First-principles data

Al2SiS [I-42d] | r2SCAN | Al–Si nearest-neighbor distance 2.40 angstrom | Al–S nearest-neighbor distance 2.42 angstrom